Calculated properties

| Formula | Case | Method | Remark | Result |
|---|---|---|---|---|
| the reaction Ru(C6H6)(chd)* → Ru(cyclo[CCHCHCHCHCH])(chd)* + H* on Ru(0001) | chd: 1,3-cyclohexadiene | harmonic transition-state theory on rev-vdW-DF2 | this method missed its lab check on barriers | log10 of the forward rate constant in s⁻¹ (200 °C) 6.7; log10 of the forward rate constant in s⁻¹ (300 °C) 7.8; log10 of the forward rate constant in s⁻¹ (400 °C) 8.6; log10 of the backward rate constant in s⁻¹ (300 °C, per site at unit coverages) -14.5; log10 of the reaction probability per collision from the gas (300 °C) 0.0 |
| HF decomposition (HF* → F* + H*) over O-modified Mo(110) with 10.7 O adatoms per nm² | 1.12 nm² cell | harmonic transition-state theory on RPBE//rev-vdW-DF2 | the layer has a lower arrangement that the search missed | log10 of the forward rate constant in s⁻¹ (200 °C) 5.5; log10 of the forward rate constant in s⁻¹ (300 °C) 6.8; log10 of the forward rate constant in s⁻¹ (400 °C) 7.7; log10 of the reaction probability per collision from the gas (300 °C, if the layer doesn't block it) -8.4 |
| the reaction CH2CNHCH* → CH2CNHC* + H* on Rh(111) | - | harmonic transition-state theory on RPBE//rev-vdW-DF2 | - | log10 of the forward rate constant in s⁻¹ (200 °C) 4.3; log10 of the forward rate constant in s⁻¹ (300 °C) 5.9; log10 of the forward rate constant in s⁻¹ (400 °C) 7.0; log10 of the backward rate constant in s⁻¹ (300 °C, per site at unit coverages) 7.5 |
| BHCl<sub>2</sub>(ads) → BHCl(ads) + Cl(ads) on the Ir(111) surface | - | harmonic transition-state theory on optB88-vdW//rev-vdW-DF2 | the same calculation in rev-vdW-DF2 missed its lab check on barriers | log10 of the forward rate constant in s⁻¹ (200 °C) 11.6; log10 of the forward rate constant in s⁻¹ (300 °C) 11.9; log10 of the forward rate constant in s⁻¹ (400 °C) 12.0; log10 of the backward rate constant in s⁻¹ (300 °C, per site at unit coverages) 8.5; log10 of the reaction probability per collision from the gas (300 °C) 0.0 |